DFT results

simple cubic Bi
functional: BLYP
electronic DOS in a window of about ±0.2 eV centered on the Fermi energy: 0.643 states/eV per atom

orthorhombic ZrNbW2N4 (Pmm2)
functional: LAK
electronic DOS in a window of about ±0.2 eV centered on the Fermi energy: 0.225 states/eV per atom

YMnS3 (Pm-3m)
functional: GGA-PBEsol
electronic DOS in a window of about ±0.2 eV centered on the Fermi energy: 0.269 states/eV per atom
spin polarization near the Fermi level: -21.35 %
largest local magnetic moment (spin contribution): 3.136 μ_B

RuNiAl3 (I4mm), at 7.5 GPa
functional: WC
electronic DOS in a window of about ±0.2 eV centered on the Fermi energy: 0.313 states/eV per atom